Simulation summary

DFT (r2SCAN) predicts that the carbon-copper pair (C_O–Cu_i) in monoclinic hafnium(IV) oxide (remark: C_O–Cu_i(+7) may not be converged; C_O–Cu_i(+5) may not be converged; a level of C_O–Cu_i may be missing) has an E(5+/7+) - E_VBM of 1.10 eV.
hybrid DFT (HSE06) gives niobium on the zirconium site in tetragonal Hf3ZrO8 (#121) an E(0/+) - E_VBM of 3.83 eV, a donor ionization energy (0/+) of 2.34 eV, an acceptor ionization energy (-/0) of 4.40 eV and an E_CBM - E(-/0) of 1.77 eV.
hybrid DFT (HSE06) predicts that lithium on the strontium site in monoclinic SrZn2(AsO4)2 (#14) has an E(-/+) - E_VBM of 1.02 eV and an E_CBM - E(-/+) of 4.06 eV.
hybrid DFT (HSE06) predicts that Li on Zn's site in Sr2ZnP2 (Cmc21) has an acceptor ionization energy (-/0) of 0.02 eV and an E_CBM - E(-/0) of 1.52 eV.
r2SCAN with HSE06 band edges gives an arsenic-site vacancy in orthorhombic LaZn3As3 (#62) (Wyckoff site 4c, atomic coordinates 0.14, 0.25, 0.57) (remark: further charges may be stable) an E(0/+) - E_VBM of 0.44 eV and a donor ionization energy (0/+) of 0.01 eV.
r2SCAN+rVV10 with HSE06 band edges gives Se vacancy in Bi4Se3S3 (Pmc21) (site 2a at 0 0.05 0.71) (remark: further charges may be stable) an E(0/2+) - E_VBM of 1.33 eV and an E_CBM - E(0/2+) of 0.35 eV.
hybrid DFT (HSE06) predicts that Sb on Te's site in InSiTe (R-3m) has an acceptor ionization energy (-/0) of 0.03 eV and an E_CBM - E(-/0) of 0.87 eV.
hybrid DFT (HSE06) gives an antimony-site vacancy in orthorhombic AgIn2SbTe2 (#36) an acceptor ionization energy (-/0) of 0.07 eV and an E_CBM - E(-/0) of 0.40 eV.